formula  space group  functional  result
monoclinic Nb6C5  C2/m  r²SCAN  avg. Bader vol. (Nb) 12.7 Å³; avg. Bader vol. (C) 11.7 Å³
Fr<sub>3</sub>WF<sub>7</sub>  P4/mbm  r2SCAN+U  avg. Bader vol. (Fr) 39.7 Å³; avg. Bader vol. (W) 11.3 Å³; avg. Bader vol. (F) 16.5 Å³
Y<sub>2</sub>IrCu  P4/mmm  r²SCAN  avg. Bader vol. (Y) 15.0 Å³; avg. Bader vol. (Ir) 29.2 Å³; avg. Bader vol. (Cu) 21.7 Å³
Ca<sub>2</sub>CuO<sub>2</sub>F<sub>2</sub>  I4/mmm  r2SCAN+U  avg. Bader vol. (Ca) 11.2 Å³; avg. Bader vol. (Cu) 12.2 Å³; avg. Bader vol. (O) 12.4 Å³; avg. Bader vol. (F) 13.8 Å³
Ca<sub>2</sub>Ag<sub>2</sub>In  P4/mbm  r²SCAN  avg. Bader vol. (Ca) 14.8 Å³; avg. Bader vol. (Ag) 30.3 Å³; avg. Bader vol. (In) 35.4 Å³
In4GeSb2Po  I-42m  r2SCAN+rVV10  avg. Bader vol. (In) 27.8 Å³; avg. Bader vol. (Ge) 30.9 Å³; avg. Bader vol. (Sb) 41.8 Å³; avg. Bader vol. (Po) 47.6 Å³
InGaSn<sub>5</sub>  P4/mmm  r²SCAN  avg. Bader vol. (In) 24.8 Å³; avg. Bader vol. (Ga) 20.4 Å³; avg. Bader vol. (Sn) 28.5 Å³
ScMgRhCu  F-43m  r²SCAN  avg. Bader vol. (Sc) 10.5 Å³; avg. Bader vol. (Mg) 5.6 Å³; avg. Bader vol. (Rh) 27.5 Å³; avg. Bader vol. (Cu) 19.9 Å³